At the r2SCAN ΔSCF level, S on N's site next to Sc on Al's site in wurtzite AlN (P63mc) (charge +1, atom: Sc with 4 N at 2.02 to 2.38 Å and 1 S at 2.42 Å, part of the defect) (remark: such values missed their lab check, which had only other elements) shows a Sc 2p core-level binding energy shift relative to substitutional Sc on the Al site in charge state 0 of 0.35 eV, an initial-state component of the Sc 2p XPS chemical shift, referenced to scandium substituting for aluminum in the 0 charge state of 0.44 eV and a final-state component of the Sc 2p CLS (vs. Sc_Al with q = 0) of -0.09 eV. At the PBEsol ΔSCF on r2SCAN geometries level, Sc on Si's site next to Si on C's site in 4H-SiC (P63mc) (4H polytype, charge +3, on the Si site with 4 C at 1.88 to 1.89 Å and the C site with 4 Si at 1.89 Å, atom: Sc with 6 Si at 2.30 to 2.82 Å and 4 C at 2.36 to 2.69 Å, part of the defect) (remark: such values missed their lab check, which had only other elements; less sure, as charge may have moved towards the hole) shows a Sc 2p core-level binding energy shift relative to substitutional Sc on the Si site in charge state -1 of 1.81 eV.